formula & system & theory & remark & principal component of the ¹¹¹Cd A tensor smallest in absolute value [MHz] & ¹¹¹Cd principal hyperfine coupling of intermediate magnitude [MHz] & largest-magnitude eigenvalue of the ¹¹¹Cd hyperfine tensor A [MHz] \\
\hline
aluminum nitride (AlN) & Cd-on-Al substitution (Cd_Al), charge +1, spin 1, about C1 symmetry, nucleus: Cd with 4 N at 2.08 to 2.23 Å, part of the defect, 2.2 Å from the atom with the most spin & HSE06 & the isotropic part lacks core polarization & 494 & 500 & 575 \\